First-principles data

Q: What does HSE06 on r2SCAN geometries give for an O atom (bonded to 1 Ga and 3 Zn; 2.87 Å from the defect) at an O vacancy holding two H (charge 0; as two H on metals; the missing O was bonded to 1 In, 1 Ga and 1 Zn; nearest metals Ga at 1.8 Å, Zn at 2.2 Å, In at 2.3 Å, Zn at 2.8 Å and Ga at 3.6 Å) in InGaZnO4 (amorphous) (remark: such values missed their lab check; a learned potential made the glass; includes a lasting rearrangement of the glass)?
A: The quadrupole coupling C_Q of ¹⁷O is -2.63 MHz.